orthorhombic Rb₃Ti₂Br₉ in Cmc2₁, No. 36 by r2SCAN+U+rVV10 -> electron effective mass for density of states calculations 3.7 m0, effective density of states in the conduction band at 300 K 1.8e+20 cm^-3, energy distance to the next-lowest conduction band with the same spin orientation 0.00 eV, energy separation to the opposite-spin conduction band minimum 0.51 eV, hole eff. mass 7.5 m0, density-of-states mass m_d* for holes 5.7 m0
monoclinic GaTeSe₂ in Pm, No. 6 by r2SCAN+rVV10 -> elastic constant C44 12.5 GPa, elastic constant C55 14.9 GPa, elastic constant C66 7.0 GPa, elastic constant C15 3.8 GPa, elastic constant C25 2.7 GPa, elastic constant C35 2.2 GPa
cubic NaSrAlH₆ in F-43m, No. 216 by r²SCAN -> V/N 11.2 Å³/atom
Sr2Au4Ga3Sb in P-4m2 by r²SCAN -> density 9.54 g/cm^3